* tetragonal Al$_{2}$Co$_{3}$ (I4/mmm, tetragonal): r2SCAN+rVV10 volume 11.4 Å3/atom
* Ti3Mn3Si2As (P-62m): r2SCAN volume 14.7 Å3/atom
* BiSb2Se5 (C2/m): r2SCAN+rVV10 volume 27.9 Å3/atom
* monoclinic WSr$_{2}$O$_{4}$S (P2$_{1}$/c, monoclinic): r2SCAN volume 19.3 Å3/atom
* triclinic NbZrSc$_{2}$N$_{5}$ (P$\bar{1}$, triclinic), without spin polarization: r2SCAN volume 12.5 Å3/atom
* monoclinic AlZnN (Pm, monoclinic): r2SCAN volume 12.2 Å3/atom
* Ti4Mn5FeSi2 (P2/m): r2SCAN volume 13.7 Å3/atom
* monoclinic InFeMgO$_{4}$ (P2/m, monoclinic): r2SCAN+U volume 11.8 Å3/atom
* orthorhombic platinum(III) oxide (Cmce, orthorhombic): r2SCAN volume 11.3 Å3/atom
* trigonal CSb$_{7}$ (P$\bar{3}$m1, trigonal): r2SCAN+rVV10 volume 28.3 Å3/atom
* monoclinic ZrAu$_{2}$NiO$_{4}$ (Pm, monoclinic): r2SCAN+U volume 13.0 Å3/atom
* orthorhombic Ti$_{2}$Li$_{2}$K$_{3}$F$_{11}$ (Immm, orthorhombic): r2SCAN+U volume 14.2 Å3/atom